DFT results

## MgGaAlS4 in I-4, valence-band holes
HSE06 + SOC results
Seebeck coefficient at 600 K (doping 1e+18 per cm³): 841 μV/K
Seebeck coefficient at 600 K (doping 1e+19 per cm³): 643 μV/K
Seebeck coefficient at 600 K (doping 1e+20 per cm³): 444 μV/K
Seebeck coefficient at 600 K (doping 1e+21 per cm³): 245 μV/K

## CdSb2 in I4_122, electrons as charge carriers
HSE06 + SOC results
Seebeck coefficient at 600 K (doping 1e+18 per cm³): -286 μV/K
Seebeck coefficient at 600 K (doping 1e+19 per cm³): -193 μV/K
Seebeck coefficient at 600 K (doping 1e+20 per cm³): -75 μV/K

## PdPS in Pbcn, electrons
HSE06 + SOC results
Seebeck coefficient at 600 K (doping 1e+18 per cm³): -681 μV/K
Seebeck coefficient at 600 K (doping 1e+19 per cm³): -483 μV/K
Seebeck coefficient at 600 K (doping 1e+20 per cm³): -286 μV/K
Seebeck coefficient at 600 K (doping 1e+21 per cm³): -102 μV/K

## Li(NH3)B3H8 in Cc, electrons as charge carriers
HSE06 + SOC results
Seebeck coefficient at 600 K (doping 1e+18 per cm³): -681 μV/K
Seebeck coefficient at 600 K (doping 1e+19 per cm³): -483 μV/K
Seebeck coefficient at 600 K (doping 1e+20 per cm³): -290 μV/K
Seebeck coefficient at 600 K (doping 1e+21 per cm³): -117 μV/K